Simulation summary

## perovskite CaIrO3, (0 0 1) surface, 10.5 Å thin film
HISS results
remark: doubtful: it includes the strain energy of another functional's geometry
surface energy: 1.79 J/m2

## ScPt2In (P4/mmm), (110) surface, 21.9 Å film
LDA results
remark: doubtful: it includes the strain energy of another functional's geometry
surface energy: 1.24 J/m2

## Sc2HfZn6 (P6/mmm), (10-10) surface, 19.3 Å film
PBEsol results
surface energy: 1.66 J/m2

## Hf2CSb (P63/mmc), (11-20) surface, 5.1 Å film
rev-vdW-DF2 results
remark: doubtful: it includes the strain energy of another functional's geometry
surface energy: 2.00 J/m2

## YGaF6 (Fm-3m), (0 0 1) surface, 12.2 Å thin film
BLYP results
remark: doubtful: it includes the strain energy of another functional's geometry
surface energy: 0.68 J/m2

## FrGaSSe (P-1), (110) surface, 10.6 Å film
PBEsol results
surface energy: 0.26 J/m2

## pyroxene CaZnGe2O6, (0 0 1) surface, 7.9 Å thin film
PBEsol results
surface energy: 0.80 J/m2

## SrPdAuAs2 (P4/nmm), (1 0 0) surface, 8.9 Å thin film
LDA results
remark: doubtful: it includes the strain energy of another functional's geometry
surface energy: 0.92 J/m2

## K2HOBr (P2_1/m), (1 0 0) surface, 12.6 Å thin film
PBEsol results
surface energy: 0.19 J/m2

## YScO3 (R-3), (10-11) surface, 4.5 Å thin film
MACE-MPA-0+D3(BJ) (machine-learned potential) results
surface energy: 1.66 J/m2

## VRu3 (P6_3/mmc), (10-10) surface, 14.0 Å thin film
HISS results
remark: doubtful: it includes the strain energy of another functional's geometry
surface energy: 2.54 J/m2

## K2NbCl2Br4 (C2/m), (0 0 1) surface, 11.8 Å thin film
PET-MAD-S 1.6 (machine-learned potential) results
surface energy: 0.09 J/m2

## Nb5Sn (Cmmm), (1 0 0) surface, 9.2 Å thin film
r2SCAN results
surface energy: 2.09 J/m2

## CrRh2Te4 (C2/m), (1 1 0) surface, 7.5 Å thin film
HSE06 results
remark: doubtful: it includes the strain energy of another functional's geometry
surface energy: 0.69 J/m2

## ZrTiO4 (P-421m), (100) surface, 9.4 Å film
MACE-MPA-0 (machine-learned potential) results
surface energy: 0.71 J/m2

## Cs2NaTiF6 (Fm-3m), (1 1 0) surface, 9.3 Å thin film
SevenNet-l3i5 (machine-learned potential) results
surface energy: 0.23 J/m2

## Y3Fe2B2N3 (I4/mmm), (1 0 0) surface, 6.8 Å thin film
PET-OMat-S (machine-learned potential) results
surface energy: 1.94 J/m2

## Ga5P3As2 (C2), (100) surface, 8.7 Å film
PET-OMat-S (machine-learned potential) results
surface energy: 0.96 J/m2

## CuAl4 (I4/mmm), (1 1 0) surface, 6.0 Å thin film
PBEsol results
surface energy: 1.22 J/m2

## Ag9Cu (P4/m), (1 1 0) surface, 4.5 Å thin film
HISS results
remark: doubtful: it includes the strain energy of another functional's geometry
surface energy: 0.99 J/m2

## Ta2Ni3Ge (P6_3/mmc), (10-10) surface, 8.4 Å thin film
SevenNet-l3i5 (machine-learned potential) results
surface energy: 2.04 J/m2

## Au2Zn2In (P4/mbm), (1 0 0) surface, 11.7 Å thin film
PET-OMat-S (machine-learned potential) results
surface energy: 0.61 J/m2

## HfPtPdCu (I-4m2), (1 0 0) surface, 5.9 Å thin film
HSE06 results
remark: doubtful: it includes the strain energy of another functional's geometry
surface energy: 2.13 J/m2

## ZnGeO3 ilmenite, (10-11) surface, 12.4 Å thin film
SevenNet-l3i5 (machine-learned potential) results
surface energy: 1.14 J/m2

## Hf3NbCN2 (I4mm), (100) surface, 11.2 Å film
PBEsol results
surface energy: 1.78 J/m2

## SnGeO4 (C2/m), (0 0 1) surface, 22.3 Å thin film
rigid-ion Morse (force field) results
surface energy: 1.04 J/m2

## RhNiCu4 (P4/mmm), (110) surface, 7.3 Å film
PBEsol results
surface energy: 2.08 J/m2

## Zr3NbC2N2 (R-3m), (11-20) surface, 8.1 Å film
HSE12 results
remark: doubtful: it includes the strain energy of another functional's geometry
surface energy: 3.17 J/m2

## SrAgCu (P-6m2), (11-20) surface, 13.4 Å thin film
HSE06 results
remark: doubtful: it includes the strain energy of another functional's geometry
surface energy: 0.70 J/m2

## CaLa2Zn (Immm), (0 0 1) surface, 12.3 Å thin film
PBEsol results
surface energy: 1.10 J/m2

## ZrNiAuAl (P-3m1), (10-10) surface, 11.0 Å thin film
PET-MAD-S 1.6 (machine-learned potential) results
surface energy: 2.13 J/m2

## Ba2Sr3Pd (Immm), (1 0 0) surface, 4.4 Å thin film
r²SCAN+SOC results
remark: doubtful: it includes the strain energy of another functional's geometry
surface energy: 0.48 J/m2